PBEsol gives InGa5N3As3 (#156) a lowest optical phonon at the zone centre (negative if imaginary) of 16.71 cm⁻¹. r2SCAN predicts that Fr2AuCl5 (P4/mmm) (remark: doubtful: it relaxed to a cell whose proportions differ from the given one's by over 8%) has a lowest optical phonon at the zone centre (negative if imaginary) of 23.99 cm⁻¹. r2SCAN predicts that chalcopyrite silver aluminum sulfide (-1.2% biaxial strain in the (110) plane) has a lowest optical phonon at the zone centre (negative if imaginary) of 32.81 cm⁻¹. r2SCAN gives Cd2Zn3Se5 (#160) (on the lattice of Mg2Zn3Se5) a lowest optical phonon at the zone centre (negative if imaginary) of 21.66 cm⁻¹, a mean electronic relative permittivity of 6.430 and a long-wavelength refractive index (mean over directions) of 2.536. PBEsol predicts that CdMgSSe (#156) has a lowest optical phonon at the zone centre (negative if imaginary) of 25.12 cm⁻¹. PBEsol predicts that RhCu2Ga (#123) (+2% uniaxial strain along [110]) has a lowest optical phonon at the zone centre (negative if imaginary) of 146.0 cm⁻¹. HSE06 gives Cd3STe2 (Imm2) a lowest optical phonon at the zone centre (negative if imaginary) of 39.21 cm⁻¹. MACE-MPA-0 (machine-learned potential) predicts that VRuPtAu (#47) (+3% biaxial strain in the (100) plane) has a lowest optical phonon at the zone centre (negative if imaginary) of -60.34 cm⁻¹. SG4 gives CsCd4P2As (#123) (on the lattice of CsMg4P2As) a lowest optical phonon at the zone centre (negative if imaginary) of 42.14 cm⁻¹. CAM-B3LYP gives RbSrH2F (#123) a lowest optical phonon at the zone centre (negative if imaginary) of -42.76 cm⁻¹. r2SCAN predicts that Cs3Au2I (Immm) (on the lattice of Cs3Au2Br) has a lowest optical phonon at the zone centre (negative if imaginary) of 22.52 cm⁻¹. r2SCAN gives Mg2AsP7 (P1) a lowest optical phonon at the zone centre (negative if imaginary) of 115.3 cm⁻¹. PBEsol gives Ti5Pt3 (#123) a lowest optical phonon at the zone centre (negative if imaginary) of 61.26 cm⁻¹. optB88-vdW predicts that ZnSiAs2 (zinc silicon arsenide) (#160) (+2% biaxial strain in the (11-20) plane) has a lowest optical phonon at the zone centre (negative if imaginary) of 56.87 cm⁻¹. HISS gives Ca2Au2SeTeF2 (P4mm) a lowest optical phonon at the zone centre (negative if imaginary) of -56.91 cm⁻¹. MACE-MPA-0 (machine-learned potential) gives ZrNiCu (I4mm) a lowest optical phonon at the zone centre (negative if imaginary) of 137.9 cm⁻¹.